HSE06 on r2SCAN geometries gives an O atom (bonded to 1 In, 2 Ga and 1 Zn at 1.91 to 2.42 Å) in a-InGaZnO4 obtained at a quenching rate of 270 K ps⁻¹ (pristine, quenched model 7) (remark: such values missed their lab check; a learned potential made the glass) a ¹⁷O quadrupolar coupling constant C_Q of -2.64 MHz.